DFT results

Task: estimate the rev-vdW-DF2 result for adsorbed Ti(N(CH3)2) fragment on the Al-terminated (110) facet of Al3Ti (remark: the program warned about an electronic state).
Answer: nearest-neighbor distance from adsorbate Ti to surface Ti 2.49 Å, closest Ti(ads)–Al(surf) contact 2.75 Å, closest N(ads)–Al(surf) contact 2.01 Å, Ti-N bond length of the adsorbed species 2.10 Å, longest C-N bond length in the adsorbate 1.47 Å and Ti-C bond length of the adsorbed species 2.59 Å

Q: What does rev-vdW-DF2 give for TiI adsorbed on Al-terminated γ-TiAl(110)?
A: The nearest-neighbor distance from adsorbate Ti to surface Ti is 2.50 Å, the closest Ti(ads)–Al(surf) contact is 2.75 Å, the closest I(ads)–Al(surf) contact is 3.00 Å and the Ti-I bond length of the adsorbed species is 2.70 Å.